compound  symmetry  method  remark  CBM effective mass [m_0]
ordered Mg0.25Hg0.25Zn0.5Se  P3m1  BEEF-vdW  -  0.06
AlAsB2GaSb3  Pm  r²SCAN  doubtful: the gap is so narrow that the bands may be inverted  0.26
AlAsTeZn  R3m  DFT-LDA  -  0.10
PdPtRb4Se4  C2/m  r²SCAN  -  0.67
In2P2Sr  R-3m  r²SCAN  -  0.09
BaIn2O4  P21/m  HSE  -  0.33
HfS6Se4Sn4  P3m1  r²SCAN+D3(BJ)-ATM  -  0.46
KLiMgTe2  I-4m2  GGA-PBEsol  -  0.21
Zn2Sn2S3Se  Cm  GGA-PBEsol  -  0.45
PdPt3S4  Fmmm  r²SCAN  -  0.80
ordered CaZn2S2.5Se0.5  P3m1  TASK  -  0.28
ordered Cs0.5Rb2.5CO3F  Pm  r²SCAN  -  0.55